Formula & Case & Functional & Remark & Result \\
\hline
bare, unpassivated (001) surface of the monoclinic polymorph of HfO2 & surface Hf atom (bonded to 6 O; 0.8 Å below the adsorbate-free surface's top heavy atom) beside intact adsorbed BF3, adsorbed at a surface density of 0.95 × 10¹⁴ per cm² & r2SCAN ΔSCF on r2SCAN+rVV10 geometries & its lab check passed, but had no case like this; the surface is metastable, as it has a lower form; partly dissociated, with a bond stretched by over 18%; at best metastable, as a reacted form is lower; a bond of the surface opens; less sure for a transition metal in a compound & Hf 4f7/2 binding energy shift relative to the substrate peak 0.07 eV; Hf 4f7/2 CLS in the initial-state approximation, relative to the substrate peak -0.13 eV; ΔBE_final(Hf 4f7/2) vs. substrate peak 0.20 eV \\
W(110) with one threefold-site O atom per two top-layer W atoms (2×1 periodicity) & Hf atom (in Cl3Hf; bonded to 3 Cl, and to 2 O and W of the surface) of the adsorbed product of the step HfCl4 → HfCl3* + Cl*, adsorbed at a surface density of 0.88 × 10¹⁴ per cm² & RPBE ΔSCF on r2SCAN+rVV10 geometries & not checked against measurements; the product may have lower forms; less sure for a transition metal in a compound & shift in Hf 4f7/2 core ionisation energy (binding energy plus adsorbate-free surface work function) relative to hafnium attached to 4 Cl in HfCl4 gas -2.84 eV \\
clean Ru(0001) & Hf atom (bonded to H, 6 C and 2 Cl, and to 3 Ru of the surface) of intact adsorbed HfCp2Cl2, adsorbed at a surface density of 0.99 × 10¹⁴ per cm² & r2SCAN ΔSCF on r2SCAN+rVV10 geometries & not checked against measurements; partly dissociated, with a bond stretched by over 18%; less sure for a transition metal in a compound & core-level Hf 4f7/2 binding-energy shift (relative to Hf bonded to 2 Cl and 10 C in gaseous HfCp2Cl2, after adding the adsorbate-free surface's work function) -1.65 eV; initial-state part of the Hf 4f7/2 shift (relative to Hf bonded to 2 Cl and 10 C in gaseous HfCp2Cl2, after adding the adsorbate-free surface's work function) 0.82 eV; final-state (screening) part of the Hf 4f7/2 shift (relative to Hf bonded to 2 Cl and 10 C in gaseous HfCp2Cl2, after adding the adsorbate-free surface's work function) -2.47 eV \\
hydroxylated α-Al2O3(0001) slab carrying 15.3 bridging OH groups per square nanometer of surface & Hf atom (in Cl2Hf; bonded to 2 Cl, and to 3 O of the surface) of the adsorbed product of the step O-H* + O-HfCl3* → (O)2HfCl2* + HCl (earlier: HfCl4 binds at O-H and loses Cl as HCl), adsorbed at a surface density of 0.73 × 10¹⁴ per cm² & HSE06 ΔSCF on r2SCAN+rVV10 geometries & not checked against measurements; the product may have lower forms; less sure for a transition metal in a compound & Hf 4f7/2 XPS peak shift in binding energy, referenced to Hf with 4 bonded Cl neighbours in HfCl4 vapour -3.59 eV \\